Calculated properties

formula & symmetry & system & theory & remark & result \\
\hline
alpha-quartz SiO2 & P3221 & Zr on Si's site next to interstitial O, charge +2, spin 1, about C1 symmetry, nucleus: O with 2 Si at 1.62 Å, 2.85 Å from the atom with the most spin & r2SCAN on HSE06 geometries & - & ¹⁷O C$_{Q}$ -5.05 MHz; net unpaired spin inside the atomic Voronoi polyhedron 0.014 electrons \\
baddeleyite-type HfO$_{2}$ & - & F-for-O substitution complexed with a H interstitial (F$_{\mathrm{O}}$–H$_{\mathrm{i}}$), charge +1, spin 1/2, on the O site with 3 Hf at a mean 2.08 Å, about C1 symmetry, nucleus: O with 4 Hf at 2.12 to 2.29 Å, 2.13 Å from the atom with the most spin & DD-PBE0 on HSE06 geometries & this charge is never the stable one; the sign means little, as η is near 1 & ¹⁷O C$_{Q}$ 0.39 MHz \\
corundum (Al$_{2}$O$_{3}$) & - & O vacancy (V$_{\mathrm{O}}$), charge +1, spin 1/2, about C2 symmetry, nucleus: O with 4 Al at 1.84 to 1.99 Å, 1.84 Å from the atom with the most spin, mean of 2 alike & r2SCAN on HSE06 geometries & - & ¹⁷O C$_{Q}$ 2.44 MHz; net unpaired spin inside the atomic Voronoi polyhedron 0.015 electrons \\